Simulation summary

With WC, we obtain for the (10-10) surface of wurtzite ZnO [P63mc] (11.4 Å film) (remark: doubtful: it includes the strain energy of another functional's geometry) a surface energy σ of 0.99 J m-2.